Simulation summary

| Crystal | Space group | Theory | Result |
|---|---|---|---|
| BaIn<sub>2</sub>GaGe | Imm2 | r2SCAN meta-GGA | mean atoms-in-molecules (AIM) basin volume for Ba 28.6 Å3; mean atoms-in-molecules (AIM) basin volume for In 27.2 Å3; mean atoms-in-molecules (AIM) basin volume for Ga 24.0 Å3; mean atoms-in-molecules (AIM) basin volume for Ge 27.3 Å3 |
| Cd<sub>5</sub>(AsO<sub>4</sub>)<sub>3</sub>Cl | P6<sub>3</sub>/m | r2SCAN meta-GGA | mean atoms-in-molecules (AIM) basin volume for Cd 14.5 Å3; mean atoms-in-molecules (AIM) basin volume for As 7.8 Å3; mean atoms-in-molecules (AIM) basin volume for O 13.9 Å3; mean atoms-in-molecules (AIM) basin volume for Cl 25.7 Å3 |
| Sr<sub>3</sub>Ga<sub>3</sub>Al<sub>8</sub> | Immm | r2SCAN meta-GGA | mean atoms-in-molecules (AIM) basin volume for Sr 18.9 Å3; mean atoms-in-molecules (AIM) basin volume for Ga 25.1 Å3; mean atoms-in-molecules (AIM) basin volume for Al 21.7 Å3 |
| TlMnInI<sub>4</sub> | P2<sub>1</sub>/m | r²SCAN+U+rVV10 | mean atoms-in-molecules (AIM) basin volume for Tl 33.0 Å3; mean atoms-in-molecules (AIM) basin volume for Mn 15.9 Å3; mean atoms-in-molecules (AIM) basin volume for In 31.9 Å3; mean atoms-in-molecules (AIM) basin volume for I 48.9 Å3 |
| Ba<sub>3</sub>CaRuO<sub>6</sub> | R-3c | r2SCAN meta-GGA | mean atoms-in-molecules (AIM) basin volume for Ba 23.3 Å3; mean atoms-in-molecules (AIM) basin volume for Ca 12.2 Å3; mean atoms-in-molecules (AIM) basin volume for Ru 10.7 Å3; mean atoms-in-molecules (AIM) basin volume for O 14.2 Å3 |
| V | Pm-3n | r2SCAN meta-GGA | mean atoms-in-molecules (AIM) basin volume for V 13.5 Å3 |
| Y<sub>6</sub>PdCu<sub>5</sub> | Cmmm | r2SCAN meta-GGA | mean atoms-in-molecules (AIM) basin volume for Y 16.5 Å3; mean atoms-in-molecules (AIM) basin volume for Pd 28.9 Å3; mean atoms-in-molecules (AIM) basin volume for Cu 24.6 Å3 |
| RbZnCl<sub>3</sub> | Cmc2<sub>1</sub> | r²SCAN+rVV10 | mean atoms-in-molecules (AIM) basin volume for Rb 29.2 Å3; mean atoms-in-molecules (AIM) basin volume for Zn 12.0 Å3; mean atoms-in-molecules (AIM) basin volume for Cl 31.9 Å3 |
| Y<sub>5</sub>ScCu<sub>4</sub> | P4/mmm | r2SCAN meta-GGA | mean atoms-in-molecules (AIM) basin volume for Y 18.6 Å3; mean atoms-in-molecules (AIM) basin volume for Sc 30.2 Å3; mean atoms-in-molecules (AIM) basin volume for Cu 25.6 Å3 |
| Ba<sub>2</sub>(CN<sub>2</sub>)ICl | Cm | r²SCAN+rVV10 | mean atoms-in-molecules (AIM) basin volume for Ba 27.6 Å3; mean atoms-in-molecules (AIM) basin volume for C 7.5 Å3; mean atoms-in-molecules (AIM) basin volume for N 19.4 Å3; mean atoms-in-molecules (AIM) basin volume for I 55.8 Å3; mean atoms-in-molecules (AIM) basin volume for Cl 36.4 Å3 |
| BaAsSe<sub>2</sub> | C2 | r²SCAN+rVV10 | mean atoms-in-molecules (AIM) basin volume for Ba 28.7 Å3; mean atoms-in-molecules (AIM) basin volume for As 26.1 Å3; mean atoms-in-molecules (AIM) basin volume for Se 34.4 Å3 |
| Cr<sub>2</sub>Mn<sub>3</sub>C<sub>2</sub> | C2/c | r2SCAN meta-GGA | mean atoms-in-molecules (AIM) basin volume for Cr 10.5 Å3; mean atoms-in-molecules (AIM) basin volume for Mn 10.2 Å3; mean atoms-in-molecules (AIM) basin volume for C 10.0 Å3 |